DFT results

r2SCAN+rVV10 run on P21/c monoclinic phase of Hf₀.₅Zr₀.₅O₂ with Si dopants occupying 6.25% of cation sites, epitaxially strained to the (001) plane of the polar phase at +2% biaxial strain, in its own lowest-energy orientation, single Hf₁₅Zr₁₅Si₂O₆₄ SQS finished: ECN of O = 3.1, average first-shell bond length of O = 2.079 angstrom
r2SCAN+rVV10 run on polar orthorhombic (Pca21) Hf₀.₅Zr₀.₅O₂ with Sr on 9.38% of the cation sites and compensating vacancies on 4.69% of the O sites, stress-free, Zr₁₅Hf₁₄Sr₃O₆₁ SQS supercell, one configuration finished: ECN of O = 3.2, average first-shell bond length of O = 2.134 angstrom
r2SCAN+rVV10 run on tetragonal (P42/nmc) ZrO₂ co-doped with 6.25 at.% Al and 3.12 at.% W (cation basis), stress-free, Zr₂₉Al₂WO₆₄ SQS supercell, one configuration (remark: the tetragonal cell is distorted, and is tetragonal only on average) finished: ECN of O = 3.0, average first-shell bond length of O = 2.094 angstrom
r2SCAN+rVV10 run on polar orthorhombic Hf₀.₅Zr₀.₅O₂ with Ti substituting for 6.25% of the cations, epitaxially strained to the (111) plane of the polar phase at +3% biaxial strain, in its own lowest-energy orientation, single Hf₁₅Zr₁₅Ti₂O₆₄ SQS finished: ECN of O = 3.2, average first-shell bond length of O = 2.124 angstrom
r2SCAN+rVV10 run on tetragonal P42/nmc Hf₀.₅Zr₀.₅O₂ with Te substituting 12.5% of the cations, stress-free, Hf₁₄Zr₁₄Te₄O₆₄ SQS supercell, one configuration (remark: the tetragonal cell is distorted, and is tetragonal only on average) finished: ECN of O = 3.2, average first-shell bond length of O = 2.132 angstrom
r2SCAN+rVV10 run on Al-doped polar orthorhombic (Pca2_1) Hf₀.₅Zr₀.₅O₂ with Al on 6.25% of cation sites, compensating vacancies on 1.56% and uncompensated vacancies on 1.56% of the O sites, stress-free, Hf₁₅Zr₁₅Al₂O₆₂ SQS supercell, one configuration finished: ECN of O = 3.3, average first-shell bond length of O = 2.113 angstrom
r2SCAN+rVV10 run on 6.25 cat.% La + 6.25 cat.% Sc co-doped tetragonal HfO₂ (P42/nmc) with compensating O vacancies on 3.12% of O sites, stress-free, Hf₂₈La₂Sc₂O₆₂ SQS supercell, one configuration (remark: the tetragonal cell is distorted, and is tetragonal only on average) finished: ECN of O = 3.4, average first-shell bond length of O = 2.142 angstrom
r2SCAN+rVV10 run on monoclinic (P21/c) Hf0.5Zr0.5O2 with Cd on 6.25% of the cation sites and compensating vacancies on 3.12% of the O sites, stress-free, one quasi-random Hf15Zr15Cd2O62 cell finished: ECN of O = 3.4, average first-shell bond length of O = 2.133 angstrom
r2SCAN+rVV10 run on monoclinic (P21/c) Hf0.5Zr0.5O2 with Ce on 6.25% of the cation sites, clamped to the polar phase's (001) plane at -1% biaxial strain, in its own lowest orientation, one quasi-random Hf15Zr15Ce2O64 cell finished: ECN of O = 3.4, average first-shell bond length of O = 2.132 angstrom
r2SCAN+rVV10 run on monoclinic (P21/c) Hf0.5Zr0.5O2 with Sb on 6.25% of the cation sites and compensating vacancies on 1.56% of the O sites, stress-free, one quasi-random Hf15Zr15Sb2O63 cell finished: ECN of O = 3.4, average first-shell bond length of O = 2.135 angstrom
r2SCAN+rVV10 run on Ca,W-codoped polar orthorhombic ZrO₂ (Pca2₁) with 6.25% Ca and 6.25% W on the cation sites, stress-free, Zr₂₈Ca₂W₂O₆₄ SQS supercell, one configuration finished: ECN of O = 3.2, average first-shell bond length of O = 2.126 angstrom
r2SCAN+rVV10 run on centrosymmetric orthorhombic (Pbcn) Hf₀.₅Zr₀.₅O₂ with Sn dopants on 6.25% of the metal sites, stress-free, Hf₁₅Zr₁₅Sn₂O₆₄ SQS supercell, one configuration finished: ECN of O = 2.9, average first-shell bond length of O = 2.087 angstrom
r2SCAN+rVV10 run on In,Ta-codoped polar orthorhombic ZrO₂ (Pca2₁) with 3.12% In and 3.12% Ta on the cation sites, stress-free, Zr₃₀InTaO₆₄ SQS supercell, one configuration finished: ECN of O = 3.4, average first-shell bond length of O = 2.141 angstrom
r2SCAN+rVV10 run on antipolar orthorhombic (Pbca) ZrO₂ co-doped with 12.5 cat.% Sc and 12.5 cat.% Nb, stress-free, Zr₂₄Sc₄Nb₄O₆₄ SQS supercell, one configuration finished: ECN of O = 3.4, average first-shell bond length of O = 2.128 angstrom
r2SCAN+rVV10 run on polar orthorhombic (Pca2_1) HfO₂, La on 3.12% of cation sites, Gd on 3.12% of cation sites, compensating O vacancies on 1.56% of O sites, stress-free, Hf₃₀LaGdO₆₃ SQS supercell, one configuration finished: ECN of O = 3.4, average first-shell bond length of O = 2.134 angstrom
r2SCAN+rVV10 run on P42/nmc-phase Hf₀.₂₅Zr₀.₇₅O₂ whose cation sites are 3.12% Sr and whose O sites are 1.56% vacant, the vacancies compensating the dopant, stress-free, Zr₂₄Hf₇SrO₆₃ SQS supercell, one configuration (remark: the tetragonal cell is distorted, and is tetragonal only on average) finished: ECN of O = 3.4, average first-shell bond length of O = 2.151 angstrom